[DFT (r2SCAN)] AgAl(SeO4)2 [C2/m]: elastic constant C46 = 14.7 GPa
[DFT (r2SCAN)] Sc4PdZn2Ga [R-3m]: elastic constant C11 = 164 GPa, elastic constant C12 = 62.1 GPa, elastic constant C13 = 48.7 GPa, elastic constant C33 = 179 GPa, elastic constant C44 = 43.9 GPa, elastic constant C14 = -19.2 GPa
[DFT (r2SCAN)] C4TaTi2V [P2/m]: elastic constant C11 = 567 GPa, elastic constant C12 = 136 GPa, elastic constant C13 = 145 GPa, elastic constant C22 = 582 GPa, elastic constant C23 = 149 GPa, elastic constant C33 = 554 GPa
[DFT (r2SCAN)] Ca2N2O11Ti6 [Cm]: elastic constant C46 = 13.4 GPa
[r2SCAN+U] BaLaMnNbO6 [P1]: elastic constant C44 = 55.0 GPa, elastic constant C55 = 61.6 GPa, elastic constant C66 = 65.9 GPa, elastic constant C14 = -6.2 GPa, elastic constant C15 = 1.7 GPa, elastic constant C16 = 10.7 GPa
[DFT (r2SCAN)] Ag2BiF6 [C2/m] (remark: elastically unstable): elastic constant C11 = 114 GPa, elastic constant C12 = 37.7 GPa, elastic constant C13 = 60.1 GPa, elastic constant C22 = 75.4 GPa, elastic constant C23 = 40.9 GPa, elastic constant C33 = 98.0 GPa
[DFT (r2SCAN)] Sr5(PO4)3Br [P63/m]: elastic constant C11 = 112 GPa, elastic constant C12 = 33.7 GPa, elastic constant C13 = 55.2 GPa, elastic constant C33 = 159 GPa, elastic constant C44 = 40.4 GPa
[DFT (r2SCAN)] Au5Zn2 [C2/c]: elastic constant C46 = -6.9 GPa